Crystal, Space group, Case, Functional, "Closest hydrogen–arsenic distance, charge state +1 [Å]", "Closest hydrogen–arsenic distance, charge state -1 [Å]"
orthorhombic As1 Ge1 Se1, "Pnna, no. 52", point defect H(i), DD-RSH-CAM, 1.51, 1.56